Calculations on initially clean anatase TiO2(101) after substitution of 3.4 O atoms per nm², each by 2 Cl (1.16 nm^2 surface supercell) with r2SCAN+rVV10 (remark: from a provisional projection) yield a mean ICOHP per Cl-Ti bond, added Cl with 2 Ti neighbors of -2.90 eV and an average Cl–Ti ICOBI of added Cl atoms coordinated to 2 Ti of 0.51.